## tetragonal V4GaSn (space group P4/mmm)
r2SCAN meta-GGA results
volume: 15.2 Å³/atom

## orthorhombic Ir3Ga (space group Imm2)
r2SCAN meta-GGA results
volume: 14.2 Å³/atom

## monoclinic YAlSe3 (space group Cm)
r2SCAN+rVV10 results
volume: 26.1 Å³/atom

## tetragonal Sr2AgSn (space group P4/mmm)
r2SCAN meta-GGA results
volume: 31.2 Å³/atom

## cubic TiCuAuIn (space group F-43m)
r2SCAN meta-GGA results
volume: 16.6 Å³/atom

## orthorhombic MnSbO4 (space group Pbcn)
r2SCAN+U results
volume: 11.1 Å³/atom

## Sc3CuGe3 (space group C2/m)
r2SCAN meta-GGA results
volume: 17.9 Å³/atom

## monoclinic BaCuHgF6 (space group C2)
r2SCAN meta-GGA results
volume: 16.8 Å³/atom